Formula	Case	Method	Remark	log10 of the reaction rate per free site (s⁻¹) from the gas phase at 1 Torr and 100 °C	log10 of the reaction rate per free site (s⁻¹) from the gas phase at 1 Torr and 200 °C	log10 of the reaction rate per free site (s⁻¹) from the gas phase at 1 Torr and 300 °C	log10 of the reaction rate per free site (s⁻¹) from the gas phase at 1 Torr and 400 °C	log_10 k(100 °C) for barrier crossing by the adsorbed reactant (k in s⁻¹)	log_10 k(200 °C) for barrier crossing by the adsorbed reactant (k in s⁻¹)
α-cristobalite SiO2(101) surface with 4.9 single silanol groups/nm²	reaction O-InMe(dmp)* + H2O → O-In(OH)(dmp)* + CH4 (co-reactant's ligand exchange; following O-H* + InMe2(dmp) → O-InMe(dmp)* + CH4; the grafted In is bonded to one O of the surface; dmp = 3-dimethylaminopropyl), 1.63 nm² supercell	transition-state theory on r2SCAN+rVV10	this method missed its lab check on barriers	-4.9	-3.6	-2.8	-2.2	-2.9	0.3